- the reaction Ti(CH3)2Cp2(g) + 2/3 Si3H8(g) → TiSi2(s) + 2 CpH(g) + 1/2 C2H4(g) + 5/3 H2(g) + CH4(g): CCSD(T) with measured sublimation enthalpies and rev-vdW-DF2's formation energy of the solid enthalpy change of the reaction at 298 K -0.57 eV
- the reaction Co(EtCp)2(g) + 2 SiH3N(CH3)2(g) → CoSi2(s) + 2 cyclo[C(CCH2)CHCHCHCH](g) + 2 CH3NCH2(g) + 7 H2(g): ωB97M-V with measured sublimation enthalpies and rev-vdW-DF2's formation energy of the solid (remark: this method missed its lab check) enthalpy change of the reaction at 298 K 6.37 eV